DFT results

When CaV$_2$O$_6$ (calcium vanadium oxide) (#12) is calculated with DFT (r2SCAN), the density is 3.10 g/cc, the decomposition energy ΔE$_d$ (compound minus competing phases) is -12 meV atom⁻¹ and the cohesive energy is 5.98 eV/atom.
We ran DFT (r2SCAN) on Nb$_2$In$_7$C (niobium indium carbide) (#166) and found that its density is 7.64 g/cc, its cohesive energy is 3.90 eV/atom and its total DOS at the Fermi energy is 0.36 per eV per atom.
When PbBiInS$_3$ (lead bismuth indium sulfide) (#156) is calculated with r2SCAN+rVV10, the density is 6.70 g/cc, the decomposition energy ΔE$_d$ (compound minus competing phases) is 133 meV atom⁻¹ and the cohesive energy is 3.41 eV/atom.
When tetragonal BiOI (#129) is calculated with r2SCAN+D4, the density is 7.83 g/cc. As measured, it has a density of 7.922 g/cm³.
When intermetallic Y$_2$Ru (#62) is calculated with DFT (r2SCAN), the density is 6.41 g/cc, the decomposition energy ΔE$_d$ (compound minus competing phases) is 46 meV atom⁻¹, the cohesive energy is 5.13 eV/atom and the total DOS at the Fermi energy is 0.39 per eV per atom.
When Lu$_2$RuS (lutetium ruthenium sulfide) (#166) is calculated with DFT (r2SCAN), the density is 10.00 g/cc, the decomposition energy ΔE$_d$ (compound minus competing phases) is 172 meV atom⁻¹, the cohesive energy is 5.58 eV/atom and the total DOS at the Fermi energy is 0.64 per eV per atom.
We ran r2SCAN+rVV10 on intermetallic RbRh$_2$Bi$_2$ (#139) and found that its density is 8.73 g/cc, its decomposition energy ΔE$_d$ (compound minus competing phases) is -13 meV atom⁻¹, its cohesive energy is 3.80 eV/atom and its total DOS at the Fermi energy is 0.37 per eV per atom.
When stannite Cu$_2$CdGeTe$_4$ is calculated with DFT (r2SCAN), the density is 5.96 g/cc, the decomposition energy ΔE$_d$ (compound minus competing phases) is 10 meV atom⁻¹ and the cohesive energy is 2.96 eV/atom. When it is measured, the density is 6.12 g/cm³ (stannite, 300 K, X-ray).
We ran r2SCAN+rVV10 on Ge2TeSe (R-3m) and found that its density is 5.57 g/cc, its decomposition energy ΔE$_d$ (compound minus competing phases) is 20 meV atom⁻¹ and its cohesive energy is 3.46 eV/atom.
We ran DFT (r2SCAN) on Mg6AuPb2 (P-62m) and found that its density is 6.18 g/cc, its cohesive energy is 2.42 eV/atom and its total DOS at the Fermi energy is 0.286 per eV per atom.